Within DFT (r2SCAN), the AuGaZr (11-20) surface (space group P6<sub>3</sub>mc) (4.4 Å film) (remark: doubtful) is found to have an electronic DOS in a window of about ±0.2 eV centered on the Fermi energy of 0.795 states/eV per atom.

LaIr2Ga2 (space group P4/nmm) was studied in BLYP, where its electronic DOS in a window of about ±0.2 eV centered on the Fermi energy equals 0.462 states/eV per atom.

Ag<sub>2</sub>Ca<sub>3</sub>Ge<sub>4</sub> (space group C2/m) was studied in hybrid DFT (HSE06), where its electronic DOS in a window of about ±0.2 eV centered on the Fermi energy equals 0.312 states/eV per atom.

CuNi<sub>2</sub>Ru<sub>2</sub> (space group I4/mmm) was studied in hybrid DFT (HSE06), where its electronic DOS in a window of about ±0.2 eV centered on the Fermi energy equals 0.658 states/eV per atom.

the Ga<sub>2</sub>PtY<sub>2</sub> (010) surface (space group C2/m) (6.4 Å film) was studied in r²SCAN+D3(BJ), where its electronic DOS in a window of about ±0.2 eV centered on the Fermi energy equals 0.806 states/eV per atom.

Within GAM, the Au<sub>2</sub>Ca<sub>7</sub>Pd<sub>2</sub> (010) surface (space group Imm2) (7.6 Å film) is found to have an electronic DOS in a window of about ±0.2 eV centered on the Fermi energy of 0.775 states/eV per atom.

Within HSE06+D3(BJ), a two-dimensional structure of SbSe<sub>4</sub>Ti (space group C2/m) (1 layer) is found to have an electronic DOS in a window of about ±0.2 eV centered on the Fermi energy of 0.305 states/eV per atom.

Within DFT-PBEsol, the Ag<sub>2</sub>Cr<sub>2</sub>Se<sub>6</sub>Ti (10-10) surface (space group P-31m) (16.3 Å film) is found to have an electronic DOS in a window of about ±0.2 eV centered on the Fermi energy of 0.167 states/eV per atom, a degree of spin polarisation around E<sub>F</sub> of 59.03 % and a maximum atom-resolved spin moment of 2.869 Bohr magnetons.